Simulation summary

Q: What does r²SCAN+rVV10 give for the etch step (*Si)2SiBr2 → the surface without it + SiBr2(g) (SiBr2 leaving; once the site has reacted with 1 HBr) on Si(100)-2×1 with the dangling bond of every dimer atom saturated by one H (periodic slab with a lateral area of 1.18 nm²) (remark: this method missed its lab check on desorption)?
A: The energy of reaction to form the isolated products is 3.39 eV.

Q: What does RPBE//rev-vdW-DF2 give for the reaction H2* + Cl* → HCl* + H* on Al-terminated RuAl(100) precovered with 5.6 Cl per nm² (simulation cell of 1.07 nm² in the surface plane) (remark: not checked against measurements; an adsorbed state may be short-lived; the search may have missed a lower arrangement of the layer)?
A: The reaction energy at infinite separation of the adsorbed species is 0.53 eV.

Task: estimate the r²SCAN+rVV10//rev-vdW-DF2 result for the reaction Al(CH3CH(CH2)CH3)Cl* → Al(CH3CH(CH2)CH3)* + Cl* on Al/Cu-terminated θ-CuAl2(101) (remark: this method puts whole depositions too far uphill).
Answer: reaction energy at infinite separation of the adsorbed species -0.17 eV

Q: What does optB88-vdW//rev-vdW-DF2 give for the reaction CH3NCH2* → CH3NCH* + H* on Al-terminated D023-ZrAl3(110) (remark: not checked against measurements)?
A: The reaction energy at infinite separation of the adsorbed species is -0.17 eV.

Task: estimate the RPBE//rev-vdW-DF2 result for the reaction SiH2Cl2* → SiH2Cl* + Cl* on Si-terminated IrSi(011) (axes b < a < c) precovered with 4.4 PF3 per nm² (simulation cell of 1.57 nm² in the surface plane) (remark: not checked against measurements).
Answer: reaction energy at infinite separation of the adsorbed species 0.71 eV

Q: What does rev-vdW-DF2 give for the dissociation of adsorbed N2O into adsorbed NO and N on Mo(110) at an EtCp precoverage of 2.3 nm⁻² (simulation cell of 1.75 nm² in the surface plane) (remark: not checked against measurements; an adsorbed state may be short-lived; it may split as it lands)?
A: The reaction energy at infinite separation of the adsorbed species is -1.68 eV.

Q: What does r²SCAN+rVV10//rev-vdW-DF2 give for SiBr3CH3* → SiBr3* + CH3* on the Si-terminated TiSi(210) surface (b < c < a) (remark: not checked against measurements)?
A: The reaction energy at infinite separation of the adsorbed species is -0.66 eV.

Q: What does rev-vdW-DF2 give for the elementary step acac* + N2H4* -> Hacac* + NH2NH* on the Ir(100) surface (Hacac: acetylacetone (enol), acac: acetylacetonate) (remark: not checked against measurements)?
A: The reaction energy at infinite separation of the adsorbed species is -0.26 eV.

Q: What does RPBE//rev-vdW-DF2 give for CO2* dissociation to CO* + O* on the Ru/Si termination of CsCl-type RuSi(110), O-precovered at 12.3 nm⁻² (simulation cell of 0.97 nm² in the surface plane) (remark: not checked against measurements; the surface itself rearranges; the layer rearranges into a lower form than its reference; the layer rearranges into a higher form than its reference, and a lower one may exist; the layer has a lower arrangement that the search missed; the search may have missed a lower arrangement of the layer; may include a further rebuilding of the surface)?
A: The reaction energy at infinite separation of the adsorbed species is 0.03 eV.

Q: What does HSE06-D3(BJ)//r²SCAN+rVV10 give for the reaction O-H* + In(NMe2)3 → O-In(NMe2)2* + HNMe2 (first ligand exchange) on hydroxylated beta-Ga2O3 (010) surface with 5.8 terminal and 5.8 bridging OH groups per square nanometre (1.37 nm² slab cell) (remark: not checked against measurements)?
A: The energy change on going from the separated reactants to the separated products is -1.74 eV, the reaction energy for the lowest-energy site found, between separated reactants and separated products is -2.70 eV, the reaction energy from separated reactants to adsorbed products, before desorption is -1.83 eV and the desorption energy E_des (gaseous product) is 0.08 eV.

Q: What does r²SCAN+rVV10//rev-vdW-DF2 give for the decomposition step of surface-bound cyclic CCH2CHCHCH to cyclic CCHCHCHCH plus adsorbed H on Hf/N-terminated HfN(100) (remark: not checked against measurements)?
A: The reaction energy at infinite separation of the adsorbed species is -1.07 eV.

Q: What does r²SCAN+rVV10//rev-vdW-DF2 give for the reaction Ta(N(CH3)2)5(NH)* + H* → Ta(N(CH3)2)4(NH)* + HN(CH3)2* on N-terminated ε-TaN(10-11) (remark: this method puts whole depositions too far uphill)?
A: The reaction energy at infinite separation of the adsorbed species is -1.87 eV.